Computed values

With RPBE on r2SCAN+rVV10 geometries, we obtain for a zero-bias junction of w-GaN(0001) with O-terminated IrO2(101) on both sides (8-cation-layer single-domain film, rutile-type IrO2 coherently strained to it) (remark: not checked against measurements; the electrode is strained by up to 5.6%; an interface reacted) a through-thickness electric field in the film (positive along P, negative against it) of 3.3 MV/cm. Calculations on (0001)-oriented wurtzite Al0.75Y0.25N between shorted (111)-oriented copper electrodes (8 cation monolayers, chemically ordered with zigzag rows of the minor cation, single-domain state, abrupt contacts to fcc Cu strained onto the film) with r2SCAN+rVV10 (remark: not checked against measurements) yield a through-thickness electric field in the film (positive along P, negative against it) of 0.6 MV/cm. Calculations on a shorted capacitor of tetragonal (P4mm) PbTiO3 (001) between SrO-ended SrVO3(001) electrodes (17 cation planes thick, ending in TiO2, cubic perovskite SrVO3 strained to fit the film, abrupt single-domain model) with r2SCAN+rVV10 (remark: not checked against measurements; sensitive to spin; carriers spilled into the film in r2SCAN+rVV10, so barriers and fields reflect a pinned band edge, not the interface) yield a through-thickness electric field in the film (positive along P, negative against it) of -4.2 MV/cm. With PBEsol on r2SCAN+rVV10 geometries, we obtain for a tetragonal P4mm PbTiO3(001) ferroelectric capacitor with Pt(001) electrodes under short-circuit boundary conditions (17 cation planes thick, ending in TiO2, fcc Pt strained to fit the film, abrupt single-domain model, with Hf in place of all the outermost cations at its top interface, polarized away from the top interface) (remark: not checked against measurements) a through-thickness electric field in the film (positive along P, negative against it) of -0.3 MV/cm. With r2SCAN+rVV10, we obtain for the IrAl(110)/wz-AlN(0001)/IrAl(110) stack in short circuit (monodomain ferroelectric 8 cation layers thick, CsCl-type IrAl constrained to its in-plane lattice, abrupt interfaces) (remark: not checked against measurements; the electrode is strained by up to 5.8%; sensitive to the k-mesh) a through-thickness electric field in the film (positive along P, negative against it) of 0.2 MV/cm. Calculations on a shorted capacitor of polar (Pca21) Hf0.5Zr0.5O2 (001) between Ti-ended TiN(111) electrodes (8 cation planes thick, ordered alloy, at +2% biaxial strain, rock-salt TiN strained to fit the film, abrupt single-domain model, polarization counted from cubic fluorite) with LDA on r2SCAN+rVV10 geometries (remark: not checked against measurements; a band edge is near the Fermi level in r2SCAN+rVV10, so carriers may spill into the film) yield a through-thickness electric field in the film (positive along P, negative against it) of -2.0 MV/cm. Calculations on a shorted capacitor of wurtzite AlN (0001) between Zr(0001) electrodes (8 cation planes thick, hcp Zr strained to fit the film, single domain) with r2SCAN+rVV10 (remark: not checked against measurements; an electrode reconstructed; an interface reacted) yield a through-thickness electric field in the film (positive along P, negative against it) of 3.0 MV/cm.